Simulation summary

InN5Sc5 [P4/mmm] was studied in r²SCAN, where its volumetric mass density equals 4.81 g/cm3, its decomposition energy (negative if stable) equals 117 meV atom⁻¹, its cohesion energy equals 6.08 eV/atom and its N(E_F) equals 0.08 per eV per atom. Al6Ru [Cmcm] was studied in r²SCAN, where its volumetric mass density equals 4.02 g/cm3, its decomposition energy (negative if stable) equals 0 meV atom⁻¹, its cohesion energy equals 4.32 eV/atom and its N(E_F) equals 0.27 per eV per atom.